Computed values

compound & symmetry & case & theory & remark & result \\
\hline
AsGe3LiTe5 & R3m & - & r2SCAN+rVV10 & - & bulk modulus B_0 39 GPa \\
O9P2Sr2V & Cc & - & r²SCAN & - & G 57 GPa; elastic modulus (E) 144 GPa \\
Mn2Ni & I4/mmm & (105) face & r²SCAN & - & electron work function 4.09 eV \\
BaCuFeO5Y & P4mm & - & r²SCAN & - & G 66 GPa; elastic modulus (E) 168 GPa \\
La2IrGe2 & C2/m & - & r²SCAN & - & ΔH_f -0.90 eV atom⁻¹ \\
CuIn2LiTe4 & I-4 & - & HSE06 & - & theoretical band gap E_g 1.52 eV \\
PtS2Y4 & Cmcm & - & r²SCAN & - & calculated density 6.12 g cm⁻³; formation energy ΔE_cp relative to the most competing phases 13 meV atom⁻¹; E_coh per atom 5.73 eV atom⁻¹; electronic density of states at the Fermi level N(E_F) 0.47 per eV per atom \\
Ho4O4S3 & Amm2 & - & r2SCAN+rVV10 & - & mean atomic volume 16.4 Å³/atom \\
Ag2Ga2S3Te & C2 & - & an optimally tuned hybrid (PBE-based) & - & optimally tuned α_SR 30.9 %; Wannier spread Ω of the orbital used for tuning 3.06 Å² \\
InLuO3 & Ibca & - & r2SCAN+rVV10 & - & mean atomic volume 13.4 Å³/atom \\
Fe2Pt & I4/mmm & (101) face & r²SCAN & perhaps lowered by a distortion & γ_surf 2.15 J/m^2 \\
Li3Mo15Se19 & P2_1/m & - & r²SCAN & - & mean atomic volume 22.0 Å³/atom \\